Task: estimate the r2SCAN meta-GGA result for CrMn$_{2}$Zn [No. 225].
Answer: minimum Cr–Mn interatomic distance 2.64 Å and minimum Mn–Zn interatomic distance 2.64 Å

Task: estimate the r2SCAN+U result for Li4Mn3O7 [P-1].
Answer: minimum Mn–O interatomic distance 1.90 Å and minimum Li–O interatomic distance 2.00 Å

Q: What does r2SCAN meta-GGA give for AuLa$_{2}$O$_{4}$ [No. 139]?
A: The minimum Au–O interatomic distance is 2.09 Å and the minimum La–O interatomic distance is 2.41 Å.

Task: estimate the r2SCAN meta-GGA result for GaRu$_{5}$V$_{4}$ [No. 123].
Answer: minimum V–Ru interatomic distance 2.54 Å and minimum Ru–Ga interatomic distance 2.62 Å

Q: What does r2SCAN+rVV10 give for C$_{7}$H$_{6}$N$_{2}$O$_{3}$S$_{2}$ [No. 15]?
A: The minimum H–N interatomic distance is 1.02 Å, the minimum C–H interatomic distance is 1.08 Å, the minimum C–N interatomic distance is 1.31 Å, the nearest-neighbour C–C distance is 1.38 Å, the minimum O–S interatomic distance is 1.46 Å and the minimum C–S interatomic distance is 1.74 Å.

Task: estimate the r2SCAN+U result for Mn$_{2}$NaO$_{6}$Sb$_{3}$ [No. 12].
Answer: minimum Sb–O interatomic distance 2.13 Å, minimum Mn–O interatomic distance 2.15 Å and minimum Na–O interatomic distance 2.42 Å

Task: estimate the r2SCAN meta-GGA result for Cu3Ag [Cmcm].
Answer: nearest-neighbour Cu–Cu distance 2.50 Å and minimum Cu–Ag interatomic distance 2.60 Å

Task: estimate the r2SCAN+rVV10 result for Ag$_{3}$FI$_{2}$ [No. 63].
Answer: minimum Ag–F interatomic distance 2.23 Å and minimum Ag–I interatomic distance 2.73 Å